First-principles data

HSE06 gives KBaRuH7 in P-421m, No. 113 a theoretical min. direct gap of 3.91 eV.
HSE06 gives NaSiAsO5 in C2/c, No. 15 a theoretical min. direct gap of 4.78 eV.
r2SCAN gives La2YMn3P3O3 in Pmmn, No. 59 a theoretical min. direct gap of 1.19 eV.
HSE06 gives LiLuTe2 in R-3m a theoretical min. direct gap of 3.17 eV and a crystal density of 6.54 g/cm³.